Simulation summary

LAK on r2SCAN+rVV10 geometries run on 2H-WSe2 (P63/mmc) with 12.5% of the W atoms replaced by V (2.0×10²¹ cm⁻³), bulk layered crystal, periodic array of neutral dopants, at the undoped r2SCAN+rVV10 lattice, no spin-orbit coupling (remark: not checked against measurements) finished: VBM shift upon doping, with host-core alignment = 0.219 eV, spectral weight retained by the valence band edge = 87 %, V contribution to the valence band maximum = 24 %, energy of the minority-spin valence band edge relative to the majority-spin edge = 0.251 eV, CBM shift upon doping, with host-core alignment = 0.077 eV, spectral weight retained by the conduction band edge = 97 %
TASK on r2SCAN geometries run on SnO2 (P42/mnm) with a substitutional selenium concentration of 1.1×10²¹ cm⁻³ (4.17% of the tin positions), periodic array of neutral dopants, at the undoped r2SCAN lattice, no spin-orbit coupling (remark: not checked against measurements) finished: VBM shift upon doping, with host-core alignment = 0.011 eV, spectral weight retained by the valence band edge = 100 %, Se contribution to the valence band maximum = 0.0 %
TASK on r2SCAN geometries run on GaN:Sn (P6₃mc) with [Sn] = 6.1×10²⁰ cm⁻³ (1.39% of N sites), periodic array of neutral dopants, at the undoped r2SCAN lattice, no spin-orbit coupling (remark: not checked against measurements) finished: VBM shift upon doping, with host-core alignment = -0.056 eV, spectral weight retained by the valence band edge = 83 %, Sn contribution to the valence band maximum = 0.5 %, energy of the minority-spin valence band edge relative to the majority-spin edge = 0.008 eV, CBM shift upon doping, with host-core alignment = 0.034 eV, spectral weight retained by the conduction band edge = 95 %
r2SCAN run on InGaZnO4 (R3m) with Sb on 4% of the Zn sites (4.9×10²⁰ cm⁻³), crystal with Ga and Zn in separate layers, periodic array of neutral dopants, at the undoped r2SCAN lattice, site symmetry m, no spin-orbit coupling (remark: not checked against measurements) finished: VBM shift upon doping, with host-core alignment = -0.031 eV, spectral weight retained by the valence band edge = 89 %, Sb contribution to the valence band maximum = 0.0 %, CBM shift upon doping, with host-core alignment = 0.267 eV, spectral weight retained by the conduction band edge = 67 %, Sb-projected weight of the conduction-band edge = 9.9 %
TASK on r2SCAN geometries run on Sb-doped InAs (F-43m, 6.25% of As sites substituted, 1.1×10²¹ cm⁻³), periodic array of neutral dopants, at the undoped r2SCAN+rVV10 lattice, no spin-orbit coupling (remark: not checked against measurements) finished: VBM shift upon doping, with host-core alignment = 0.071 eV, spectral weight retained by the valence band edge = 97 %, Sb contribution to the valence band maximum = 10 %, CBM shift upon doping, with host-core alignment = 0.091 eV, spectral weight retained by the conduction band edge = 98 %, Sb-projected weight of the conduction-band edge = 2.7 %
TASK on r2SCAN geometries run on cubic diamond (Fd-3m) with 3.12% substitution of C by Al (dopant density 5.5×10²¹ cm⁻³), periodic array of neutral dopants, at the undoped r2SCAN lattice, no spin-orbit coupling (remark: not checked against measurements) finished: VBM shift upon doping, with host-core alignment = 0.832 eV, spectral weight retained by the valence band edge = 70 %, Al contribution to the valence band maximum = 8.9 %, CBM shift upon doping, with host-core alignment = 0.232 eV, spectral weight retained by the conduction band edge = 87 %, Al-projected weight of the conduction-band edge = 4.4 %
LAK on r2SCAN geometries run on 4H-SiC (P63mc) doped with titanium to 1.3×10²¹ cm⁻³ (2.78% of the silicon sites), periodic array of neutral dopants, site beside 4 C (quasi-cubic), at the undoped r2SCAN lattice, site symmetry 3m, no spin-orbit coupling (remark: not checked against measurements; another form is close in energy, and other methods may prefer it) finished: VBM shift upon doping, with host-core alignment = -0.079 eV, spectral weight retained by the valence band edge = 95 %, Ti contribution to the valence band maximum = 1.3 %, CBM shift upon doping, with host-core alignment = -0.068 eV, spectral weight retained by the conduction band edge = 81 %, Ti-projected weight of the conduction-band edge = 42 %
HSE06 on r2SCAN geometries run on InAlP2 (P-4m2) with a substitutional Sn concentration of 6.8×10²⁰/cm³ (6.25% of In lattice sites), ordered alloy, periodic array of neutral dopants, at the undoped r2SCAN lattice, no spin-orbit coupling (remark: not checked against measurements; its carriers are neither clearly free nor bound) finished: VBM shift upon doping, with host-core alignment = -0.025 eV, spectral weight retained by the valence band edge = 99 %, Sn contribution to the valence band maximum = 0.7 %, CBM shift upon doping, with host-core alignment = -0.053 eV, spectral weight retained by the conduction band edge = 99 %, Sn-projected weight of the conduction-band edge = 5.4 %